Simulation summary

With r²SCAN, we obtain for Sr$_2$RhZn in P2$_1$/m a compression modulus of 32 GPa.

Calculations on Ca$_5$Ru$_{19}$P$_{12}$ in P$\bar{6}$2m with r²SCAN yield a shear modulus μ of 71 GPa and an elastic modulus of 192 GPa.

With r²SCAN, we obtain for α-MoGe$_2$ a fully quasi-harmonic mean linear thermal expansivity at T = 300 K computed with r2SCAN of 8.1 ppm/K and a fraction of the positive contribution to thermal expansion canceled by modes with negative Grüneisen parameters at 300 K (r2SCAN) of 0.00 %.

With G0W0 with spin-orbit coupling, we obtain for PbLa$_2$Te$_4$ in I$\bar{4}$2d a calculated band gap of 1.41 eV.

With r²SCAN, we obtain for a Ba$_2$Sc$_2$O$_5$(010) slab in Pbam (remark: with the H2O and NH3 split) an adsorption energy difference (H$_2$O minus NH$_3$) at a metal or metalloid cation site of -0.98 eV.

With r²SCAN, we obtain for Ta$_3$Pd in Pm$\bar{3}$n a compression modulus of 220 GPa.

With r²SCAN, we obtain for Ba4Sr2B36NH in Cm (no spin) a theoretical density of 3.93 g cm⁻³, a crystal binding energy relative to isolated atoms of 5.96 eV/atom and a N(E$_F$) of 0.004 per eV per atom.

Calculations on the (10-10) surface of Hf4SiN3 in P63/mmc with r²SCAN (remark: on (10−10), next to Hf and Si) yield an energy barrier for dissociating gaseous N$_2$ on the surface (r²SCAN) of 1.09 eV.